First-principles data

GeSi3O8 (#150) by DFT-PBE → theoretical bandgap energy 3.88 eV
As (#221) by DFT-PBE → average band velocity magnitude at EF 16.60 10⁵ m/s
Zn2Ge2AsP3 (#5), 6 GPa by DFT-r2SCAN → unit-cell parameter a 11.89 angstrom, lattice constant b 5.373 angstrom, length of lattice vector c 5.394 angstrom, mass density 4.791 g/cm^3, average nearest-neighbor distance 2.305 angstrom, minimum distance from As to its nearest neighbors 2.375 angstrom
Pb2SSe (#25), -0.5% [010] uniaxial strain by DFT-PBE → unit-cell parameter a 4.325 angstrom, lattice constant b 6.083 angstrom, length of lattice vector c 4.359 angstrom, mass density 7.608 g/cm^3, average nearest-neighbor distance 2.981 angstrom, minimum distance from S to its nearest neighbors 2.924 angstrom
LiPN2 (#122) by DFT-r2SCAN → hole effective mass (harmonic mean over directions) 1.240 mₑ
FeNi3B2 (#42), (100)-plane biaxial strain: +1.5%, cell clamped out of plane by DFT-PBEsol → density of electronic states g(E) within roughly 0.2 eV on either side of the Fermi level 0.811 states/eV per atom, DOS spin polarization near EF -32.73 %, largest atomic spin magnetic moment 2.135 Bohr magnetons
RbCuMnS2 (#119), under biaxial strain of -3% in the (001) plane by mBJ → magnetic moment per atom 1.00 μB per atom
Cr6RuCoN2 (#123) by RPBE → magnetic moment per atom 0.16 μB per atom
NiAs-type NiTe (P63/mmc), -0.5% biaxial strain in the (0001) plane by DFT-PBEsol → lowest optical phonon frequency at Γ (imaginary shown as negative) 105.0 cm⁻¹
BaCaZr2O6 (#25) by DFT-PBE (remark: doubtful: it includes the strain energy of another functional's geometry) → formation energy -3.22 eV per atom
Ge3Si (P-4m2) by HSE06@PBE → theoretical bandgap energy 0.86 eV
Ti2Si2N4SO (#8), under biaxial strain of -0.5% in the (001) plane by DFT-PBE → unit-cell parameter a 5.309 angstrom, lattice constant b 9.806 angstrom, length of lattice vector c 5.196 angstrom, mass density 3.186 g/cm^3, average nearest-neighbor distance 1.793 angstrom, minimum distance from Ti to its nearest neighbors 1.866 angstrom
Sc2InN3 (#139), under biaxial strain of -1% in the (001) plane by DFT-PBE → energy relative to the unstrained structure 2.916 meV/atom, ⟨σ∥⟩ (tension positive) -3.777 GPa
VS2, atomically thin sheet, +2% equibiaxial in-plane strain by DFT-r2SCAN → ionization potential 6.29 eV
Cd3HgSe2Te2 (Pmm2) by SCAN (remark: doubtful: it includes the strain energy of another functional's geometry) → formation energy -0.46 eV per atom
WMoS2Te2 (#187) by rVV10 → bulk modulus B0 47 GPa